Q: What does rev-vdW-DF2 give for MoO2Br2(ads) on Si-terminated t-MoSi2(112) with preadsorbed Si (16.9 nm⁻²) (1.24 nm² cell) (remark: this method missed its lab check on clean surfaces; the surface itself rearranges; the layer rearranges into a lower form than its reference; the layer has a lower arrangement that the search missed)?
A: The adsorption energy (negative if bound) is -2.47 eV.

Task: estimate the r2SCAN+rVV10 result for polar orthorhombic (Pca21) ZrO2 with Ge on 3.12% of the cation sites and Sn on 3.12% of the cation sites (stress-free, one quasi-random Zr30GeSnO64 cell).
Answer: volume per cation site 33.88 Å³ and mean polar displacement of the anions from their fluorite sites 0.257 Å

Task: estimate the LDA on r2SCAN+rVV10 geometries result for a free-standing (111) film of 5 cation layers cut from non-polar orthorhombic (Pbcn) HfO2 (indexed on a 4.9 × 5.7 × 5.2 Å cell, with 2 × (O replaced by 2 F) on each face per 48 Å² cell) (remark: not checked against measurements; the bare film is only metastable).
Answer: energy change from the bare film (per O replaced by 2 F, taking up HF and giving off H2O, negative if favorable) -2.576 eV

Task: estimate the r2SCAN+rVV10//rev-vdW-DF2 result for H2O adsorbed on Ru(10-15) precovered with 1.2 dmpd per nm² (1.69 nm² cell, dmpd: 2,4-dimethylpentadienyl) (remark: the same calculation in rev-vdW-DF2 missed its lab check on clean surfaces; the clean surface's cell may differ in width).
Answer: change in adsorption energy from the clean surface (positive if weaker) 0.03 eV

Q: What does rev-vdW-DF2//r2SCAN+rVV10 give for NO adsorbed on Si(111), with one Cl on each top Si atom (coverage 0.87 per nm², reacted: its N on 2 Si, its O on 1 Si, inserted into a surface bond, and in the surface 1 Si-Si bond opened) (remark: not checked against measurements; other products may be lower)?
A: The reactive adsorption energy from the gas (negative if exothermic) is -0.18 eV.

Task: estimate the HSE06 result for a missing oxygen atom near the interface of o-HfO2(100) on a-SiO2 (5.7 Å into the orthorhombic HfO2 from interface 2, at a site bonded to 3 Hf) (remark: one site in one model; this method missed its lab check).
Answer: effective correlation energy U (charge 0) 1.27 eV and effective correlation energy U (charge -1) -0.06 eV

Task: estimate the PBEsol on HSE06 geometries result for the point defect Be(Si) in 4H-silicon carbide (4H polytype, charge -1, spin 1/2, on the hexagonal site of Si, about Cs symmetry, nucleus: Si with 4 C at 1.86 to 1.90 Å, 1.86 Å from the atom with the most spin) (remark: the isotropic part lacks core polarization).
Answer: isotropic ²⁹Si hyperfine coupling a 16.6 MHz and axial ²⁹Si hyperfine coupling b (A∥ = a + 2b) 0.12 MHz

Q: What does HSE06-D3(BJ)//r2SCAN+rVV10 with a ωB97M-V cluster correction give for the etch step (*Ge)2(*GeCl)GeCl + H2O(g) + H2O(g) → (*Ge)2(*GeCl)Ge(OH) + HCl(g) + H2O(g) (H2O replacing Cl, with a second H2O as the proton's relay) on Cl/Ge(100)-(2×1) with Cl-Ge-Ge-Cl dimers (1.28 nm² cell) (remark: r2SCAN+rVV10 missed its lab check on barriers; a higher saddle may lie on the way; a lower path may exist; the saddle may be that of another motion)?
A: The reverse barrier (from the adsorbed products) is 0.18 eV.

Q: What does r2SCAN ΔSCF on r2SCAN+rVV10 geometries give for an As atom (in AsH2; bonded to 2 H, and to 2 Al of the surface) of reacted AsH3 (split into AsH2 (on Al) and H (on N)) on pristine AlN (10-10) facet (coverage 1.08 per nm²) (remark: its lab check passed, but had no case like this; its calibration, in a metal, may not carry over; other products may be lower)?
A: The core-level As 3d5/2 binding energy (from the vacuum level of the adsorbate-free surface, calibrated to one measured line) is 46.57 eV.

Task: estimate the LAK on r2SCAN geometries result for an H atom (of a hydroxyl; nearest O at 0.975 and 2.40 Å; its O has Ga at 1.93 Å (which has 4 O), Ga at 1.98 Å (4 O)) at interstitial H (charge +1; as a hydroxyl; nearest metals Ga at 2.4 Å, Ga at 2.5 Å, Zn at 2.8 Å, In at 3.4 Å and Zn at 3.5 Å) in amorphous In-Ga-Zn oxide (In:Ga:Zn = 1:3:6) (remark: such values missed their lab check, which had only other elements; a learned potential made the glass).
Answer: quadrupole coupling C_Q of ²H 0.270 MHz and field-gradient asymmetry η 0.09

Task: estimate the r2SCAN+rVV10//rev-vdW-DF2 result for SiHCl3* scission to SiCl3* + H* on Si-terminated RhSi (011) (MnP structure type, axis convention b < a < c) precovered by 20.2 Rh nm⁻² (1.58 nm² cell) (remark: the same calculation in rev-vdW-DF2 missed its lab check on clean surfaces' barriers; the path may rise further; only an estimate, as no saddle converged; further bonds break past the saddle).
Answer: energy of the transition state relative to the gas-phase reactant -0.88 eV

Q: What does HSE06 on r2SCAN geometries give for an In atom (with a share of the trapped electrons; neighbours O at 2.08, 2.12, 2.12 and 2.36 Å; nearest metal Zn at 2.53 Å; 2.2 Å from the defect) at an O vacancy with one H 2.9 Å away (charge -1; as H on metal; the missing O was bonded to 2 In and 2 Ga; the metals nearest to the vacant site are Zn at 0.9 Å, In at 2.2 Å, In at 2.4 Å, Ga at 2.6 Å and Zn at 3.4 Å) in In-Ga-Zn oxide (amorphous, 2:3:1 metal atomic ratio) (remark: such values missed their lab check, which had only other elements; a learned potential made the glass; metals trap two of the electrons, and in HSE06 such forms are almost never as stable as charge +1)?
A: The quadrupole coupling C_Q of ¹¹⁵In is -285 MHz and the field-gradient asymmetry η is 0.31.

Q: What does transition-state theory with Eckart tunneling on r2SCAN-D4//ωB97X-D3(BJ) give for the gas-phase proton-transfer reaction Mo(CH2CHCH2)4 + CH3OH → Mo(CH2CHCH2)3(CH3O) + CH3CHCH2 (remark: the same calculation in ωB97M-V missed its lab check on rates)?
A: The log10 of the rate constant in cm³ molecule⁻¹ s⁻¹ (100 °C, high-pressure limit) is -19.9, the log10 of the rate constant in cm³ molecule⁻¹ s⁻¹ (200 °C, high-pressure limit) is -18.7, the log10 of the rate constant in cm³ molecule⁻¹ s⁻¹ (300 °C, high-pressure limit) is -17.9 and the log10 of the rate constant in cm³ molecule⁻¹ s⁻¹ (400 °C, high-pressure limit) is -17.3.

Q: What does LAK with a full core hole on r2SCAN geometries give for an O atom (neighbours In at 2.05 Å (which has 4 O), Zn at 2.08 Å (5 O), In at 2.20 Å (6 O), In at 2.26 Å (6 O); 1.77 Å from the defect) at an O vacancy (charge +2; the missing O was bonded to 4 In; nearest metals In at 2.0 Å, In at 2.2 Å, In at 2.3 Å, In at 2.3 Å and Ga at 3.4 Å) in In-Ga-Zn oxide (amorphous, 10:1:1 metal atomic ratio) (remark: such values missed their lab check; a learned potential made the glass)?
A: The shift of the onset of the O K-edge absorption (relative to the same atom without the defect) is -0.39 eV and the shift of the centroid of the O K-edge absorption (relative to the same atom without the defect) is -0.26 eV.

Task: estimate the r2SCAN+rVV10 result for cation–anion co-doped tetragonal Hf0.5Zr0.5O2 (P42/nmc) with Al on 6.25% of cation sites and H on 3.12% of anion sites (stress-free, one quasi-random Hf15Zr15Al2O62H2 cell) (remark: the tetragonal cell is distorted, and is tetragonal only on average; the cell is held, and may deform if free).
Answer: effective polar phonon frequency 215 cm-1

Q: What does r2SCAN give for molecular O2 trapped interstitially in an amorphous In/Ga/Zn oxide, In:Ga:Zn = 1:1:2 (charge -2, as a peroxide ion, with O bonded to Ga at 1.92 Å, In at 2.39 Å, and O bonded to Zn at 2.00 Å, Zn at 2.05 Å, In at 2.40 Å) (remark: a learned potential made the glass)?
A: The O-O bond length is 1.467 Å, the highest harmonic wavenumber of the defect's atoms, with the host held is 902 cm-1 and the mean Bader charge of that O is -0.71 e.

Q: What does PBE0-D3(BJ)/SMD//B3LYP-D4 give for Si–Ge bond cleavage in SiF3-Ge(SiH3)3 (a cluster model of SiGe) by F⁻ in aqueous solution (3 further explicit waters, etchant at 1 mol/L, associative path) (remark: this method missed its lab check; in ωB97M-V/SMD it lies below a neighboring minimum, so is no barrier from that side)?
A: The Gibbs energy of the fourth transition state relative to the separated reactants (H transfer, 25 °C) is -17.0 kJ/mol.

Task: estimate the rev-vdW-DF2 result for the band of the O-H stretch of OH bonded to Si (2 modes per cell) at the reacting site before the step O-H* + HfCl4 → O-HfCl3* + HCl on silylated α-cristobalite SiO2(101) (OSiMe3 coverage 2.4 nm⁻², OH coverage 2.4 nm⁻²) (1.6 nm² cell) (remark: such values missed their lab check in r2SCAN+rVV10; one of several forms of this termination).
Answer: harmonic wavenumber (intensity-weighted mean) 3658 cm-1

Q: What does r2SCAN give for a Ga atom (bonded to 4 O; 3.39 Å from the defect) at interstitial H (charge -1; as H on metal; nearest metals Ga at 1.7 Å, Ga at 1.9 Å, Ga at 2.8 Å, Ga at 3.2 Å and Ga at 3.3 Å) in amorphous form of Ga2O3 (remark: such values missed their lab check; a learned potential made the glass; usually not the lowest form at this charge)?
A: The quadrupole coupling C_Q of ⁷¹Ga is -15.0 MHz and the field-gradient asymmetry η is 0.33.

Task: estimate the HSE06-D3(BJ)//r2SCAN+rVV10 result for the reaction ZrBr4* → Zr vacancy + ZrBr4(g) at a top Zr atom (originally bonded to 6 F) on amorphous ZrF4 (1.39 nm² cell) (remark: not checked against measurements; a state may be metastable; one site of one small amorphous model).
Answer: desorption energy of the etch product 1.14 eV

Q: What does RPBE//rev-vdW-DF2 give for the elementary step PtF2* + H* → PtF* + HF* on Pt(111) (remark: this method puts whole depositions too far uphill)?
A: The reaction energy (each species adsorbed separately) is -0.98 eV.

Q: What does HISS give for the point defect Ge(La) in A-type lanthanum(III) oxide (net spin 1 μB at charge 0 and 0 μB at charge -1, in a metastable form at charge 0) (remark: one charge is never the lowest (negative U); the host also self-traps holes; such values missed their lab check)?
A: The emission width at 0 K (hole capture at charge -1) is 0.53 eV.

Task: estimate the HSE06 result for interstitial H near the interface of Al2O3 on In-terminated InP(001) (0.7 Å into the amorphous Al2O3 from interface 2, the lower cation-terminated (001) face of InP against Al2O3, bonded to 1 O at charge +1, bonded to 1 In at charge -1) (remark: one site in one model).
Answer: net spin moment (charge state -1) 0.00 μB, length of the H atom's shortest bond, to In (charge state -1) 1.712 Å and intrinsic atomic orbital (IAO) charge of the H atom (charge state -1) -0.15 e

Q: What does G0W0@ωB97X-D3(BJ)//ωB97X-D3(BJ) give for gaseous SnFCl2 (name: dichlorofluorotin) (remark: not checked against measurements)?
A: The binding energy of occupied level 7 (counted from the highest, with levels of like energy grouped) is 14.6 eV, the binding energy of occupied level 8 (counted from the highest, with levels of like energy grouped) is 14.7 eV, the binding energy of occupied level 9 (counted from the highest, with levels of like energy grouped) is 14.8 eV, the binding energy of occupied level 10 (counted from the highest, with levels of like energy grouped) is 15.0 eV, the binding energy of occupied level 11 (counted from the highest, with levels of like energy grouped) is 17.2 eV and the binding energy of occupied level 12 (counted from the highest, with levels of like energy grouped) is 17.7 eV.